Calculated properties

amorphous Al-Si-Hf-O-N (cation ratio Al:Si:Hf = 42:36:22, N/(N+O) = 0.21)
functional: r2SCAN+rVV10
remark: a learned potential made the glass
mass density ρm: 4.571 g/cm³
elastic modulus: 137.912 GPa
mean cationic coordination number ⟨CN⟩: 4.607
mean bond length: 1.857 Å
formation energy: -2.772 eV per atom

amorphous Hf-La-Al-O-N (cation ratio Hf:La:Al = 46:34:20, N/(N+O) = 0.12)
functional: r2SCAN+rVV10
remark: a learned potential made the glass
mass density ρm: 7.294 g/cm³
elastic modulus: 122.596 GPa
mean cationic coordination number ⟨CN⟩: 5.930
mean bond length: 2.223 Å
formation energy: -3.379 eV per atom

amorphous TiBiSiTeOx (Ti:Bi:Si:Te = 15:9:5:71)
functional: r2SCAN+rVV10
remark: a learned potential made the glass
mass density ρm: 5.573 g/cm³
elastic modulus: 55.723 GPa
mean cationic coordination number ⟨CN⟩: 4.450
mean bond length: 1.997 Å
formation energy: -1.546 eV per atom

amorphous HfAlYLaOx (Hf:Al:Y:La = 51:20:15:14)
functional: r2SCAN+rVV10
remark: a learned potential made the glass
dens.: 7.30 g/cm³

amorphous SiBGeOx (Si:B:Ge = 51:27:22)
functional: r2SCAN+rVV10
remark: a learned potential made the glass
mass density ρm: 2.529 g/cm³
elastic modulus: 49.421 GPa
mean cationic coordination number ⟨CN⟩: 3.728
mean bond length: 1.594 Å
formation energy: -2.563 eV per atom

amorphous Si-Al-Zr-O-N (cation ratio Si:Al:Zr = 70:22:8, N/(N+O) = 0.44)
functional: r2SCAN+rVV10
remark: a learned potential made the glass
dens.: 3.11 g/cm³

amorphous Ge50Te39Se11
functional: r2SCAN+rVV10
remark: a learned potential made the glass
mass density ρm: 5.417 g/cm³
elastic modulus: 32.188 GPa
mean coordination: 3.003
mean bond length: 2.663 Å
formation energy: 0.025 eV per atom

amorphous Ge–As–Te–Se (15 at.% Ge, 27 at.% As, 15 at.% Te and 43 at.% Se)
functional: r2SCAN+rVV10
remark: a learned potential made the glass
mass density ρm: 4.573 g/cm³
elastic modulus: 17.470 GPa
mean coordination: 2.567
mean bond length: 2.465 Å
formation energy: -0.064 eV per atom

amorphous AlPBOx (Al:P:B = 49:30:21)
functional: r2SCAN+rVV10
remark: a learned potential made the glass
dens.: 2.52 g/cm³

amorphous LaHfZrSiOx (La:Hf:Zr:Si = 53:23:17:7)
functional: r2SCAN+rVV10
remark: a learned potential made the glass
mass density ρm: 6.567 g/cm³
elastic modulus: 92.792 GPa
mean cationic coordination number ⟨CN⟩: 6.460
mean bond length: 2.314 Å
formation energy: -3.698 eV per atom

amorphous Si75Al13Ta12 oxide
functional: a learned potential
ρ_mass: 2.803 g/cm³
atom density: 64.643 atoms/nm³
mean cationic coordination number: 4.117

amorphous Hf-Sc-O-N (cation ratio Hf:Sc = 91:9, N/(N+O) = 0.44)
functional: r2SCAN+rVV10
remark: a learned potential made the glass
mass density ρm: 9.693 g/cm³
elastic modulus: 163.577 GPa
mean cationic coordination number ⟨CN⟩: 5.906
mean bond length: 2.133 Å
formation energy: -2.828 eV per atom